With r2SCAN meta-GGA, we obtain for Si substituting for As (site 2 of 2) in In4As3Sb (space group I-42m) (1 in 12) a cell parameter a of 6.200 Å, a lattice constant c of 12.49 Å, an average nearest-neighbor distance at the 4-coordinate dopant site of 2.589 Å and a volume change per atom of -0.384 %.